Calculated properties

Crystal; Symmetry; Case; Theory; Remark; Huang–Rhys factor on the q = +2 potential energy surface, starting from the q = +1 structure; Effective phonon energy ħΩ in charge state +2, along the +2/+1 configuration coordinate [meV]; Huang–Rhys factor on the q = +1 potential energy surface, starting from the q = +2 structure; Effective phonon energy ħΩ in charge state +1, along the +2/+1 configuration coordinate [meV]; 0 K emission peak width (FWHM) for capture of a VBM hole by the +1 charge state [eV]
wurtzite GaN; P63mc; Ga interstitial (Ga_i), spin-polarized, total moment 1 μB at charge state +2 and 0 μB at charge state +1; r2SCAN; "one vibration describes it poorly; such values missed their lab check"; 41; 20; 34; 19; 0.34